First-principles data

Calculations on In3GaAl2Sb6 (P2) with rVV10 yield a calculated ε(lowest unoccupied) − ε(highest occupied) of 0.034 eV.